Calculated properties

Li replacing Ga neighboring Sc replacing Ga in wurtzite GaN (N↑ − N↓ equivalent to 2 μB at q = 0 and 1 μB at q = -1) was studied in HSE (remark: the spin is unsure), where its mass-weighted displacement ΔQ between the charge states (0/-1) equals 1.72 amu^½ Å and its largest displacement of an atom between the charge states (0/-1) equals 0.17 Å.
Within DD-r²SCAN, Hf replacing Al neighboring an interstitial H atom in corundum (Al<sub>2</sub>O<sub>3</sub>) (spin magnetic moments of 0 and 1 μB in charge states +2 and +1, respectively, metastable in charge state +1) (remark: one charge is never the lowest (negative U); the pair isn't bound at some charges) is found to have a mass-weighted displacement ΔQ between the charge states (+2/+1) of 1.23 amu^½ Å and a largest displacement of an atom between the charge states (+2/+1) of 0.10 Å.
Na replacing Ga in monoclinic Ga<sub>2</sub>O<sub>3</sub> (Ga site in a shell of 6 O, mean radius 2.00 Å, charge states +1 and 0 with net moments of 1 μB and 0 μB respectively) was studied in DD-r²SCAN, where its mass-weighted displacement ΔQ between the charge states (+1/0) equals 2.88 amu^½ Å and its largest displacement of an atom between the charge states (+1/0) equals 0.21 Å.
Mg replacing Si neighboring P replacing C in 4H-SiC (on the quasi-cubic site of C and the quasi-cubic site of Si, net spin 3 μB at charge +2 and 2 μB at charge +1) was studied in DD-r²SCAN (remark: the spin is unsure), where its mass-weighted displacement ΔQ between the charge states (+2/+1) equals 0.92 amu^½ Å and its largest displacement of an atom between the charge states (+2/+1) equals 0.07 Å.
Within r²SCAN, Ir replacing Al in wurtzite AlN (N↑ − N↓ equivalent to 2 μB at q = 0 and 3 μB at q = -1) is found to have a mass-weighted displacement ΔQ between the charge states (0/-1) of 4.74 amu^½ Å and a largest displacement of an atom between the charge states (0/-1) of 0.33 Å.
an O vacancy near the interface of a-Al<sub>2</sub>O<sub>3</sub> on ML MoS<sub>2</sub> (site in the amorphous Al<sub>2</sub>O<sub>3</sub> film, 2.1 Å off interface 1, CN = 3 (Al)) was studied in HSE06+D3(BJ) (remark: one site in one model; one charge is only metastable; a nearby site is lower; a lower state of another sort isn't counted; includes a wider rearrangement of the stack; not converged with the cell's size; an unsure charge correction; a lower structure may be missing; this method missed its lab check; includes rebonding), where its mass-weighted displacement ΔQ between the charge states (+2/0) equals 21.3 amu^½ Å.
Within r²SCAN, a Pt substitutional neighboring an interstitial F atom in Si-I (spin magnetic moments of 1 and 0 μB in charge states 0 and -1, respectively, metastable in charge state 0) is found to have a mass-weighted displacement ΔQ between the charge states (0/-1) of 1.69 amu^½ Å and a largest displacement of an atom between the charge states (0/-1) of 0.10 Å.
N replacing O neighboring an interstitial H atom in bixbyite In<sub>2</sub>O<sub>3</sub> (No. 206) (spin magnetic moments of 0 and 1 μB in charge states +2 and +1, respectively, metastable in charge state +2) was studied in DD-r²SCAN (remark: one charge is never the lowest (negative U)), where its mass-weighted displacement ΔQ between the charge states (+2/+1) equals 5.63 amu^½ Å and its largest displacement of an atom between the charge states (+2/+1) equals 0.86 Å.
Within HISS, B replacing Si neighboring antisite Si on the N sublattice in β-Si<sub>3</sub>N<sub>4</sub> (No. 176) (N site in a shell of 3 Si, mean radius 1.73 Å, charge states +1 and 0 with net moments of 1 μB and 0 μB respectively) (remark: the same atoms are lower as another defect) is found to have a mass-weighted displacement ΔQ between the charge states (+1/0) of 1.11 amu^½ Å and a largest displacement of an atom between the charge states (+1/0) of 0.19 Å.
Within HSE, Si on Hf's site near the interface of monoclinic HfO2(001) on amorphous SiO2 (interface 2 + 0.4 Å into m-HfO<sub>2</sub>, 7 oxygen neighbours) (remark: one site in one model; a metastable level; includes a wider rearrangement of the stack; involves a charge at which the stack's own anions bond to each other; this method missed its lab check; includes rebonding) is found to have a mass-weighted displacement ΔQ between the charge states (+2/+1) of 11.9 amu^½ Å.
Within DD-r²SCAN, Nb on Hf's site next to interstitial H in monoclinic HfO2 (P21/c) (net spin 0 μB at charge +2 and 1 μB at charge +1, in a metastable form at charge +1) (remark: the pair isn't bound at some charges) is found to have a mass-weighted displacement ΔQ between the charge states (+2/+1) of 1.34 amu^½ Å and a largest displacement of an atom between the charge states (+2/+1) of 0.12 Å.
Li replacing Zn neighboring Sn replacing Ga in InGaZnO<sub>4</sub> (No. 10) (cation-ordered cell, M = 1 μB at charge +1, M = 0 μB at charge 0) was studied in HISS, where its mass-weighted displacement ΔQ between the charge states (+1/0) equals 3.09 amu^½ Å and its largest displacement of an atom between the charge states (+1/0) equals 0.18 Å.
Au on Hf's site in HfZrO4 (Pc) (net spin 0 μB at charge +1 and 1 μB at charge 0) was studied in DD-r²SCAN, where its mass-weighted displacement ΔQ between the charge states (+1/0) equals 4.39 amu^½ Å and its largest displacement of an atom between the charge states (+1/0) equals 0.52 Å.
Within HISS, a native P interstitial in zinc-blende GaP (No. 216) (spin magnetic moments of 0 and 1 μB in charge states +1 and 0, respectively, metastable in charge state 0) is found to have a mass-weighted displacement ΔQ between the charge states (+1/0) of 4.76 amu^½ Å and a largest displacement of an atom between the charge states (+1/0) of 0.53 Å.
Within HSE06+D3(BJ), S-on-O substitution near the interface between an amorphous HfO<sub>2</sub> overlayer and a MoS<sub>2</sub> monolayer (site in the amorphous HfO<sub>2</sub> film, 5.5 Å off interface 2, CN = 3 (Hf)) (remark: one site in one model; not converged with the cell's size; its depth differs with its charge; this method missed its lab check; includes rebonding) is found to have a mass-weighted displacement ΔQ between the charge states (+4/+2) of 18.2 amu^½ Å.
Within DD-r²SCAN, vanadium (V, which isn't a vacancy) on La's site in hexagonal La2O3 (P-3m1) (net spin 3 μB at charge -1 and 4 μB at charge -2, in a metastable form at charge -1) (remark: it has rearranged away from the named sites) is found to have a mass-weighted displacement ΔQ between the charge states (-1/-2) of 2.94 amu^½ Å and a largest displacement of an atom between the charge states (-1/-2) of 0.27 Å.
Bi replacing Ga in zinc-blende GaAs (N↑ − N↓ equivalent to 0 μB at q = +2 and 1 μB at q = +1) was studied in r²SCAN, where its mass-weighted displacement ΔQ between the charge states (+2/+1) equals 1.45 amu^½ Å and its largest displacement of an atom between the charge states (+2/+1) equals 0.06 Å.
a single silicon vacancy near the boundary between SiO<sub>2</sub> and (110) Si<sub>0.75</sub>Ge<sub>0.25</sub> epitaxially strained to Si (0.8 Å into Si<sub>0.75</sub>Ge<sub>0.25</sub> from interface 2, local environment 1 O + 3 Si) was studied in HSE (remark: one site in one model; one charge is only metastable; includes a wider rearrangement of the stack; its rebonding leaves an atom further out short of a bond; not converged with the cell's size; this method missed its lab check; includes rebonding), where its mass-weighted displacement ΔQ between the charge states (+1/0) equals 19.6 amu^½ Å.
Within HSE, S replacing O neighboring Zr replacing Si in alpha-quartz SiO<sub>2</sub> (No. 154) (N↑ − N↓ equivalent to 1 μB at q = -1 and 0 μB at q = -2) (remark: it has rearranged away from the named sites) is found to have a mass-weighted displacement ΔQ between the charge states (-1/-2) of 9.78 amu^½ Å and a largest displacement of an atom between the charge states (-1/-2) of 0.87 Å.
Within HISS, Sb replacing Y in C-type Y<sub>2</sub>O<sub>3</sub> (Y site in a shell of 6 O, mean radius 2.28 Å, charge states -1 and -2 with net moments of 1 μB and 0 μB respectively) (remark: one charge is never the lowest (negative U)) is found to have a mass-weighted displacement ΔQ between the charge states (-1/-2) of 3.34 amu^½ Å and a largest displacement of an atom between the charge states (-1/-2) of 0.25 Å.
Within HSE, a Ti substitutional in cubic diamond (C) (N↑ − N↓ equivalent to 0 μB at q = 0 and 1 μB at q = -1) is found to have a mass-weighted displacement ΔQ between the charge states (0/-1) of 3.61 amu^½ Å and a largest displacement of an atom between the charge states (0/-1) of 0.48 Å.
Ru replacing Ti in tetragonal SrTiO<sub>3</sub> (No. 140) (N↑ − N↓ equivalent to 2 μB at q = +2 and 3 μB at q = +1) was studied in HISS (remark: depends on the cell's size; may include a distortion of the host itself), where its mass-weighted displacement ΔQ between the charge states (+2/+1) equals 1.56 amu^½ Å and its largest displacement of an atom between the charge states (+2/+1) equals 0.08 Å.
Ni replacing Ti in anatase (TiO<sub>2</sub>) (N↑ − N↓ equivalent to 0 μB at q = 0 and 1 μB at q = -1) was studied in r²SCAN (remark: the same atoms are lower as another defect), where its mass-weighted displacement ΔQ between the charge states (0/-1) equals 1.22 amu^½ Å and its largest displacement of an atom between the charge states (0/-1) equals 0.09 Å.
oxygen vacancy (V_O) close to the interface between amorphous La<sub>2</sub>O<sub>3</sub> and amorphous SiO<sub>2</sub> (site in the amorphous SiO<sub>2</sub> film, 3.3 Å off interface 1, CN = 2 (Si)) was studied in HSE (remark: one site in one model; this method missed its lab check; includes rebonding), where its mass-weighted displacement ΔQ between the charge states (+2/0) equals 13.1 amu^½ Å.
interstitial H near the interface of amorphous HfO2 on monolayer WSe2 (0.3 Å into the monolayer WSe2 from interface 1, bonded to 1 O at charge +1, bonded to 1 Hf at charge -1) was studied in HSE06+D3(BJ) (remark: one site in one model; one charge is only metastable; its depth differs with its charge; this method missed its lab check; includes rebonding), where its mass-weighted displacement ΔQ between the charge states (+1/0) equals 8.3 amu^½ Å.
Within HSE, an Al vacancy near the interface of SiO<sub>2</sub> deposited on the polar faces of Al<sub>0.25</sub>Ga<sub>0.75</sub>N (interface 2: N-polar Al<sub>0.25</sub>Ga<sub>0.75</sub>N(000-1) against SiO<sub>2</sub>, site 3.9 Å into Al<sub>0.25</sub>Ga<sub>0.75</sub>N with 4 N neighbours) (remark: one site in one model; not converged with the cell's size; this method missed its lab check; includes rebonding) is found to have a mass-weighted displacement ΔQ between the charge states (0/-2) of 5.4 amu^½ Å.
Within r²SCAN, Ti on Si's site in Si2N2O (Cmc21) (net spin 1 μB at charge -1 and 2 μB at charge -2) (remark: one charge is never the lowest (negative U); the spin is unsure; one charge would lose its carrier to a band) is found to have a mass-weighted displacement ΔQ between the charge states (-1/-2) of 1.56 amu^½ Å and a largest displacement of an atom between the charge states (-1/-2) of 0.20 Å.